DFT results

formula; symmetry; functional; result
AgPdMoO5; C2/c; DFT (r2SCAN); "Ag 4d orbital occupancy per atom 9.7; silver 4d band centre (filled states only, Fermi level at zero) -2.29 eV; Pd 4d orbital occupancy per atom 8.3; palladium 4d band centre (filled states only, Fermi level at zero) -2.59 eV; Mo 4d orbital occupancy per atom 3.5; molybdenum 4d band centre (filled states only, Fermi level at zero) -5.21 eV"
C16H22N8O; C2; r2SCAN+rVV10; "C 2p orbital occupancy per atom 2.7; band center ε_2p − E_VBM of occupied C states -5.29 eV; H 1s orbital occupancy per atom 0.6; band center ε_1s − E_VBM of occupied H states -6.04 eV; O 2p orbital occupancy per atom 5.1; band center ε_2p − E_VBM of occupied O states -4.04 eV"
RhPd6Pt; P4/mmm; DFT (r2SCAN); "Rh 4d orbital occupancy per atom 8.1; rhodium 4d band centre (filled states only, Fermi level at zero) -2.45 eV; Pd 4d orbital occupancy per atom 9.2; palladium 4d band centre (filled states only, Fermi level at zero) -2.77 eV; Pt 5d orbital occupancy per atom 9.0; platinum 5d band centre (filled states only, Fermi level at zero) -2.83 eV"
Y3Al2; P4/mbm; DFT (r2SCAN); "Y 4d orbital occupancy per atom 1.9; yttrium 4d band centre (filled states only, Fermi level at zero) -1.15 eV; Al 3p orbital occupancy per atom 2.5; aluminum 3p band centre (filled states only, Fermi level at zero) -1.46 eV"
Cu2CdGeSe2S2; C2; DFT (r2SCAN); "Cu 3d orbital occupancy per atom 9.8; band center ε_3d − E_VBM of occupied Cu states -1.87 eV; Cd 4d orbital occupancy per atom 10; band center ε_4d − E_VBM of occupied Cd states -8.99 eV; Ge 4s orbital occupancy per atom 1.3; band center ε_4s − E_VBM of occupied Ge states -10.48 eV"
Ac2OsO6; P21/c; DFT (r2SCAN); "O 2p orbital occupancy per atom 4.7; band center ε_2p − E_VBM of occupied O states -3.32 eV"
La2RhZn5; Cmcm; DFT (r2SCAN); "La 5d orbital occupancy per atom 2.6; lanthanum 5d band centre (filled states only, Fermi level at zero) -2.13 eV; La 4f orbital occupancy per atom 0.2; lanthanum 4f band centre (filled states only, Fermi level at zero) -1.42 eV; Rh 4d orbital occupancy per atom 8.5; rhodium 4d band centre (filled states only, Fermi level at zero) -2.03 eV"
RhAg8; I4/mmm; DFT (r2SCAN); "Rh 4d orbital occupancy per atom 8.7; rhodium 4d band centre (filled states only, Fermi level at zero) -1.12 eV; Ag 4d orbital occupancy per atom 9.9; silver 4d band centre (filled states only, Fermi level at zero) -4.58 eV"
LaPd7Bi2; I4/mmm; DFT (r2SCAN); "La 5d orbital occupancy per atom 2.2; lanthanum 5d band centre (filled states only, Fermi level at zero) -3.19 eV; La 4f orbital occupancy per atom 0.3; lanthanum 4f band centre (filled states only, Fermi level at zero) -2.78 eV; Pd 4d orbital occupancy per atom 9.3; palladium 4d band centre (filled states only, Fermi level at zero) -2.98 eV"
Fr2RbGaF6; Fm-3m; DFT (r2SCAN); "Rb 4p orbital occupancy per atom 6.0; band center ε_4p − E_VBM of occupied Rb states -6.97 eV; Ga 4s orbital occupancy per atom 0.4; band center ε_4s − E_VBM of occupied Ga states -4.06 eV; Ga 4p orbital occupancy per atom 0.6; band center ε_4p − E_VBM of occupied Ga states -2.43 eV"
Sr2BiIrO6; R-3; DFT (r2SCAN); "O 2p orbital occupancy per atom 5.1; band center ε_2p − E_VBM of occupied O states -3.60 eV"
HfZrTiNi2Pd2As4; Pm; DFT (r2SCAN); "Ni 3d orbital occupancy per atom 8.9; nickel 3d band centre (filled states only, Fermi level at zero) -2.16 eV; Pd 4d orbital occupancy per atom 9.2; palladium 4d band centre (filled states only, Fermi level at zero) -3.81 eV; As 4s orbital occupancy per atom 1.5; arsenic 4s band centre (filled states only, Fermi level at zero) -12.26 eV"